DFT results

PBE0 predicts that Sr2PbTiO6 (space group P4mm) has a calculated smallest direct gap of 3.219 eV.
PET-OMat-S (machine-learned potential) gives Pb2SeTe (space group R-3m, no. 166) (-1% biaxial strain in the (0001) plane) an energy relative to the unstrained cell of 1.052 meV/atom and a mean in-plane stress, positive in tension of -0.566 GPa.
PBE gives WMo3N4 (space group C2/m) (remark: without LO-TO splitting) a highest zone-center phonon frequency of 605 cm-1.
PBEsol gives Zn5S4Se (space group R3m, no. 160) a hole mass (harmonic mean over directions) of 0.388 m_e.